Calculated properties

[GGA-PBEsol] AuCaO₂ [C2/m]: Debye temperature (elastic) = 307.2 K
[GGA-PBEsol] NiSc₂Mg [P4/mmm]: Debye temperature (elastic) = 354.7 K
[GGA-PBEsol] MgScRuCu [F-43m]: Debye temperature (elastic) = 341.0 K
[HSE] TiB₃N₄ [Pm]: Debye temperature (elastic) = 1140 K
[SevenNet-0 (machine-learned potential)] SrMnRuAs2 [F222] (remark: not the ground state): Debye temperature (elastic) = 221.4 K
[GGA-PBEsol] InAlPAs [P3m1]: Debye temperature (elastic) = 325.6 K
[r²SCAN] cotunnite (PbCl2) [Pnma], at 4 GPa: Debye temperature (elastic) = 187.8 K; vs experimental value: PbCl2 (orthorhombic, Pnma) at ambient pressure: Debye temperature 148.7 K (single crystal, 298 K, from elastic constants, isotropic Hill average from single-crystal elastic constants, Brillouin scattering)
[GGA-PBEsol] Al₄Zr₃Hf [Cm]: Debye temperature (elastic) = 424.0 K